crystal, space group, theory, result
MoCo2Ir, "Amm2, no. 38", r2SCAN, G-modulus 140 GPa; E-modulus 356 GPa; Poisson's ratio 0.27; crystal density 13.3 g/cc; B 261 GPa; universal anisotropy index (5G_V/G_R + K_V/K_R − 6) 0.13
Zr2Au4Al3, "Cmce, no. 64", r2SCAN, saturation magnetic polarisation J_s 0.055 T; spin polarization at the Fermi level 2 %